1. gaseous OCH2CF3⁺, singlet, rearranged, cation of: 2,2,2-trifluoroethoxyl radical: ωB97X-D3(BJ) minimum C-O distance 1.239 Å, minimum C-H distance 1.093 Å, C–C separation 2.433 Å, minimum C-F distance 1.289 Å
2. monoclinic (P21/c) Hf0.5Zr0.5O2 with Ce on 6.25% of the cation sites, clamped to the polar phase's (111) plane at -1% biaxial strain, in its own lowest orientation, one quasi-random Hf15Zr15Ce2O64 cell: HSE06 on r2SCAN+rVV10 geometries (remark: not checked against measurements; the monoclinic phase is strongly distorted) E_HOMO − E_HOMO(polar Pca2_1 film), anion-aligned -0.16 eV, conduction-band-minimum shift from the polar Pca21 film's value, anion-aligned -0.05 eV
3. Hf0.5Zr0.5O2 on SiO2/Si(001), model's 2 Hf atoms bonded to five O in the amorphous Hf0.5Zr0.5O2 in a stack: PBEsol on HSE06 geometries (remark: atoms' shifts narrowly missed their lab check; one small model of the interface; the frozen core made Hf's shifts 21% too large in test molecules) mean initial-state Hf 4f binding energy shift relative to the average in the amorphous Hf0.5Zr0.5O2 interior 0.15 eV, minimum Hf 4f binding energy shift without final-state screening, measured from the average line inside the amorphous Hf0.5Zr0.5O2 -0.12 eV, maximum initial-state Hf 4f core-level shift relative to the mean line inside the amorphous Hf0.5Zr0.5O2 0.42 eV
4. reaction Mo((CH3)3CN)2(N(CH3)2)2* → Mo((CH3)3CN)(N(CH3)2)2* + (CH3)3CN* on Mo(110) precovered with 24.0 B per nm², lateral cell area: 1.75 nm²: rev-vdW-DF2 (remark: this method missed its lab check on clean surfaces' barriers; the saddle has no imaginary mode on a rigid slab; the surface itself rearranges; the search may have missed a lower arrangement of the layer; DFT didn't follow the whole path) ETS relative to the gas-phase reactant -3.00 eV, change in apparent activation energy relative to the clean surface, both measured from the gas phase 1.22 eV
5. bare Si(100), with buckled dimers (p(2×2)), C atom (in C9H24HfN3; bonded to 3 H and N; one of 3 alike) of the adsorbed product of the step Hf(NEtMe)4 → Hf(NEtMe)3* + NEtMe*, coverage 0.85 per nm²: PBEsol ΔSCF on r2SCAN+rVV10 geometries (remark: its lab check passed, but had no case like this; the product may have lower forms) EB(C 1s) (adsorbate-free surface E_vac = 0, calibrated to one experimental line) 290.84 eV
6. the gas-phase dissociative ionization e⁻ + AlH(NEt2) → AlH⁺ + NEt2 + 2 e⁻: CCSD(T)//ωB97X-D3(BJ) (remark: not checked against measurements) thermochemical threshold at 0 K 10.74 eV
7. α-quartz SiO2(0001) at a coverage of 9.7 F nm⁻², etch step (*O)SiF3 + HCl(g) → *OH + SiClF3(g) (HCl breaking the last Si-O back bond; once the site has reacted with 1 HF), 1.44 nm² slab model: HSE06-D3(BJ)//r2SCAN+rVV10 with a CCSD(T) cluster correction (remark: r2SCAN+rVV10 missed its lab check on barriers; a higher saddle may lie on the way) activation energy from the adsorbed state 1.93 eV, transition state energy ETS referenced to the free reactants 1.73 eV, reverse activation energy relative to the adsorbed products 1.66 eV, overall energy barrier (largest increase from any state to a subsequent one, including desorption) 1.93 eV
8. Si0.5Ge0.5(100)(2×1) with one H per dimer atom, etch step (*Si)2(*SiH)GeH + H2O2(g) → (*Si)2GeH(OH) + *SiH(OH) (H2O2 breaking the Ge-Si dimer bond), initial bond lengths at one Ge site: Ge–H 1.54 Å, Ge–Si 2.40, 2.41, 2.44 Å, cell area 1.22 nm²: r2SCAN+rVV10 (remark: one random arrangement of the alloy) equilibrium length of the newly formed Ge-O bond in the optimized product structure 1.83 Å, equilibrium length of the newly formed Si-O bond in the optimized product structure 1.62 Å